Calculated properties

PET-OMAD-S (machine-learned potential) gives S5 Sn1 W1 in I4mm a lowest optical phonon at the zone centre (negative if imaginary) of 35.57 cm⁻¹.